formula, system, theory, remark, result
amine-functionalized monoclinic HfO2(001) bearing 3.8 bridging NH2 and 3.8 bridging OH groups per square nanometer, "reaction O-H* + MoO2Cl2 → O-MoO2Cl* + HCl, 1.06 nm² surface unit cell", optB88-vdW//r2SCAN+rVV10, r2SCAN+rVV10 missed its lab check on barriers; a lower path may exist; the products lie above the transition state; the saddle may be that of another motion; the slab has a lower form, activation barrier (from the adsorbed state) 0.99 eV; transition-state energy (relative to the separated reactants) -0.70 eV
clean TiN (100) facet, "reaction [C4H9S]* + SiH3(NSi2H6) → NSi2H6* + [C4H9S]SiH3 at a full inhibitor layer of butanethiol (bound by BuSH → C4H9S* + ½ H2; 5.6 per nm²), 1.78 nm² supercell, gas pressure 10 Pa", transition-state theory on r2SCAN+rVV10, "not checked against measurements; from a constrained structure, not a true saddle; the final products' energy is unknown; the reference layer relaxed to a lower form; with estimated vibrations", "log10 of the net rate per site in s⁻¹, ignoring competing reactions (150 °C) -54.6; log10 of the net rate per site in s⁻¹, ignoring competing reactions (250 °C) -44.8; log10 of the net rate per site in s⁻¹, ignoring competing reactions (350 °C) -38.2"